Formula & Space group & System & Method & Electron affinity χ [eV] \\
\hline
CuPt-ordered InAlP2 & R3m & (11-20) surface, 8.0 Å film & r2SCAN+D3(BJ) & 4.06 \\